3R delafossite YCuO2(01-12) surface by r²SCAN -> surface energy per unit area 0.81 J/m²
Cd2ZnS3 (space group Imm2) by Boltzmann equation in r2SCAN -> relative coherence contribution to the lattice thermal conductivity at 300 K (BTE, r2SCAN) 0.80 %, ratio of maximum to minimum directional lattice thermal conductivity at 300 K from the Boltzmann transport equation with the r2SCAN functional 1.19, lowest directional κ_L at 300 K (r2SCAN, phonon BTE) 9.23 W/(m K), average phonon broadening relative to mode frequency at 300 K from the BTE with the r2SCAN functional 1.01 %, r2SCAN direction-averaged lattice thermal conductivity κ_L at 300 K 10.1 W/(m K)
Nb2AsO6F (space group Imma) by HSE06 with spin-orbit coupling where it matters, over all directions -> electron effective mass m* 0.77 m₀
HfTe2 (hafnium ditelluride) (space group P-3m1) by vdW-DF3-opt2 -> mass per unit volume 8.12 g/cm³, energy relative to competing phases -88 meV per atom, DOS at E_F 0.29 per eV per atom